DFT (PBEsol) gives the H$_\text{i}^{0}$ defect in trigonal AlBN$_2$ in P3m1 (cell size N$_{atoms}$ = 36) a largest displacement of a host atom of 1.379 angstrom. r2SCAN+rVV10 predicts that the O$_\text{i}^{0}$ defect in r-boron nitride in R3m (cell size N$_{atoms}$ = 50) has a largest displacement of a host atom of 0.235 angstrom. DFT (PBEsol) gives the Cu$_\text{i}^{0}$ defect in trigonal Ga$_5$AlN$_6$ in P3m1 (cell size N$_{atoms}$ = 48) a largest displacement of a host atom of 0.140 angstrom. r2SCAN+D3(BJ) predicts that a neutral C interstitial in MoTe2 in P21/m (24-atom cell) has a largest displacement of a host atom of 0.198 angstrom. r2SCAN meta-GGA predicts that the He$_\text{i}^{0}$ defect in rhombohedral ordered Na$_{0.5}$Li$_{0.5}$TaO$_3$ in R3 (cell size N$_{atoms}$ = 40) has a largest displacement of a host atom of 0.133 angstrom. DFT (PBEsol) predicts that a neutral N interstitial in NiAl7 in P-1 (32-atom cell) has a largest displacement of a host atom of 0.163 angstrom. DFT-LDA gives the Cu$_\text{i}^{0}$ defect in rhombohedral MgCdZn$_4$O$_6$ in R3 (cell size N$_{atoms}$ = 24) a largest displacement of a host atom of 1.690 angstrom. DFT (PBEsol) predicts that a neutral Si interstitial in SnSiGe2 in P-4m2 (32-atom cell) has a largest displacement of a host atom of 0.188 angstrom. PBE+D3(BJ) gives the Sb$_\text{i}^{0}$ defect in rhombohedral Sb$_2$Se$_2$Te in R3m (cell size N$_{atoms}$ = 35) a largest displacement of a host atom of 0.817 angstrom. DFT (PBEsol) predicts that the Se$_\text{i}^{0}$ defect in rhombohedral ordered ZnSe$_{0.5}$Te$_{0.5}$ in R3m (biaxial ε$_∥$ = +0.5% in (0001) ({111} in cubic indices), 28 atoms/cell) has a largest displacement of a host atom of 1.293 angstrom. r2SCAN meta-GGA gives a neutral Cl interstitial in Cs2SnBrClI4 in I4mm (36-atom cell) a largest displacement of a host atom of 0.135 angstrom. DFT (PBEsol) predicts that a neutral P vacancy in SnP3 in R-3m (32-atom cell) has a largest displacement of a host atom of 1.043 angstrom. DFT (PBEsol) gives the H$_\text{i}^{0}$ defect in monoclinic GeSi$_2$ in C2/m (cell size N$_{atoms}$ = 36) a largest displacement of a host atom of 0.501 angstrom. r2SCAN meta-GGA gives the Li$_\text{i}^{0}$ defect in monoclinic Ga$_3$P$_2$As in Cm (cell size N$_{atoms}$ = 36) a largest displacement of a host atom of 0.068 angstrom. DFT (PBE) gives the Pb$_\text{i}^{0}$ defect in trigonal Pb$_2$SnSe$_3$ in P$\bar{3}$m1 (cell size N$_{atoms}$ = 24) a largest displacement of a host atom of 2.876 angstrom. DFT (PBEsol) gives a neutral Li interstitial in diamond cubic Si in Fd-3m (32-atom cell) a largest displacement of a host atom of 0.087 angstrom. DFT (PBEsol) gives the In$_\text{i}^{0}$ defect in monoclinic ordered In$_{0.6}$Ga$_{0.4}$P$_{0.2}$As$_{0.8}$ in Cm (cell size N$_{atoms}$ = 30) a largest displacement of a host atom of 2.686 angstrom. rev-vdW-DF2 predicts that the H$_\text{i}^{0}$ defect in tetragonal ordered Sn$_{0.5}$Ge$_{0.5}$O in P4/nmm (biaxially strained by -0.75% in the (001) plane, cell of 32 atoms) has a largest displacement of a host atom of 0.419 angstrom. DFT (PBEsol) predicts that the Al$_\text{i}^{0}$ defect in rhombohedral dialuminum trisulfide (Al$_2$S$_3$) in R$\bar{3}$c (cell size N$_{atoms}$ = 30) has a largest displacement of a host atom of 0.382 angstrom. DFT (PBEsol) gives the Al$_\text{i}^{0}$ defect in tetragonal GaAl$_6$Sb$_7$ in I$\bar{4}$m2 (cell size N$_{atoms}$ = 28) a largest displacement of a host atom of 0.081 angstrom. DFT (PBEsol) gives a neutral C interstitial in rhombohedral Sb in R-3m (32-atom cell) a largest displacement of a host atom of 0.905 angstrom. PBE+D3(BJ) gives the Li$_\text{i}^{0}$ defect in monoclinic NbS$_2$Cl$_2$ in C2/m (cell size N$_{atoms}$ = 30) a largest displacement of a host atom of 0.074 angstrom. PBE+D3(BJ) predicts that the Ga$_\text{i}^{0}$ defect in trigonal ordered GaTe$_{0.25}$Se$_{0.5}$S$_{0.25}$ in P3m1 (cell size N$_{atoms}$ = 32) has a largest displacement of a host atom of 0.282 angstrom. DFT (PBEsol) predicts that the O$_\text{i}^{0}$ defect in anatase titanium(IV) oxide (cell size N$_{atoms}$ = 30) has a largest displacement of a host atom of 0.697 angstrom. DFT (PBEsol) predicts that the Ga$_\text{i}^{0}$ defect in trigonal In$_3$Ga$_2$AlP$_6$ in P3m1 (cell size N$_{atoms}$ = 36) has a largest displacement of a host atom of 0.111 angstrom. DFT (PBEsol) gives a neutral N interstitial in TaNbC2 in R-3m (28-atom cell) a largest displacement of a host atom of 0.210 angstrom. DFT (PBE) gives the H$_\text{i}^{0}$ defect in B1 lead monoselenide (cell size N$_{atoms}$ = 32) a largest displacement of a host atom of 0.272 angstrom. PBE+D3(BJ) predicts that a neutral Li interstitial in AlCl3 in C2/m (under +2.4% of biaxial strain in the (001) plane, 32-atom cell) has a largest displacement of a host atom of 0.071 angstrom. DFT (PBE) predicts that the N$_\text{i}^{0}$ defect in β-trisilicon tetranitride in P6$_3$/m (cell size N$_{atoms}$ = 28) has a largest displacement of a host atom of 0.803 angstrom. r2SCAN meta-GGA predicts that the O$_\text{i}^{0}$ defect in orthorhombic dilithium metasilicate (Li$_2$SiO$_3$) in Cmc2$_1$ (cell size N$_{atoms}$ = 48) has a largest displacement of a host atom of 0.715 angstrom. DFT (PBEsol) gives the Cu$_\text{i}^{0}$ defect in monoclinic ordered Si$_{0.5}$Ge$_{0.5}$ in Cm (cell size N$_{atoms}$ = 30) a largest displacement of a host atom of 0.125 angstrom. r2SCAN meta-GGA predicts that the V$_\text{Pt}^{0}$ defect in monoclinic Fe$_9$CoPt$_2$ in P2/m (cell size N$_{atoms}$ = 24) has a largest displacement of a host atom of 0.167 angstrom.